GaAl7N8 (Cm), Ca on Al's site, an ordered alloy, on the 2a site with 4 N neighbours at a mean 1.90 Å
functional: DD-RSH-CAM
remark: a lower state may be missing; this method missed its lab check on levels
photoluminescence linewidth at 300 K for recombination of a conduction-band electron with the defect in charge state 0: 0.62 eV

trigonal LiNbO3, Fe at the Li position
functional: HSE06
remark: this method missed its lab check on levels
FWHM at 300 K of the luminescence from hole capture by a centre of charge +1: 0.69 eV

HfSiO4 (I41/amd), Cu on Si's site
functional: HSE06
remark: this method missed its lab check on levels
photoluminescence linewidth at 300 K for recombination of a conduction-band electron with the defect in charge state -1: 0.74 eV

Al8SbAs7 (F-43m), Cd at the Al position, an ordered alloy, on the 16e site with 3 As + 1 Sb neighbours at a mean 2.49 Å
functional: DD-RSH-CAM
remark: this method missed its lab check on levels
photoluminescence linewidth at 300 K for recombination of a conduction-band electron with the defect in charge state 0: 0.25 eV

ferroelectric LiTaO3 (R3c), interstitial Ag
functional: HSE06
remark: a lower state may be missing; a less sure level; a charge may not be stable; the guest may have taken a host atom's site; this method missed its lab check on levels
photoluminescence linewidth at 300 K for recombination of a conduction-band electron with the defect in charge state +2: 0.75 eV

InAl3P4 (P-43m), Au interstitial, an ordered alloy
functional: HSE06
remark: a lower state may be missing; this method missed its lab check on levels
FWHM at 300 K of the luminescence from hole capture by a centre of charge 0: 0.38 eV

Al2SbAs (P-4m2), B at the As position, an ordered alloy
functional: HSE06
remark: may be too deep
photoluminescence linewidth at 300 K for recombination of a conduction-band electron with the defect in charge state -1: 0.32 eV

MgZn3Se4 (P-43m), Sb on Zn's site, an ordered alloy
functional: DD-RSH-CAM
FWHM at 300 K of the luminescence from hole capture by a centre of charge 0: 0.48 eV

luzonite Ga3AlAs4 (P-43m), Cu at the Ga position, an ordered alloy
functional: HSE06
remark: may be too deep; this method missed its lab check on levels
photoluminescence linewidth at 300 K for recombination of a conduction-band electron with the defect in charge state -1: 0.23 eV

zircon (ZrSiO4), Pd at the Si position
functional: HSE06
FWHM at 300 K of the luminescence from hole capture by a centre of charge -2: 0.67 eV

Zn4SeS3 (P-43m), Ti interstitial, an ordered alloy
functional: DD-RSH-CAM
remark: a lower state may be missing; this method missed its lab check on levels
FWHM at 300 K of the luminescence from hole capture by a centre of charge +1: 0.31 eV

rhombohedral BaTiO3 (R3m), W at the Ti position
functional: HSE06
FWHM at 300 K of the luminescence from hole capture by a centre of charge +1: 0.73 eV

InAlP2 (P-4m2), Ta interstitial
functional: DD-RSH-CAM
remark: a lower state may be missing; this method missed its lab check on levels
FWHM at 300 K of the luminescence from hole capture by a centre of charge +1: 0.23 eV

ScAl7N8 (Cm), Nb at the Sc position, an ordered alloy
functional: DD-RSH-CAM
FWHM at 300 K of the luminescence from hole capture by a centre of charge +1: 0.66 eV

zinc-blende BN, Au at the B position
functional: HSE06
photoluminescence linewidth at 300 K for recombination of a conduction-band electron with the defect in charge state 0: 0.55 eV

rhombohedral YOF (R-3m), Pd interstitial
functional: DD-RSH-CAM
remark: a lower state may be missing; this method missed its lab check on levels
FWHM at 300 K of the luminescence from hole capture by a centre of charge 0: 0.71 eV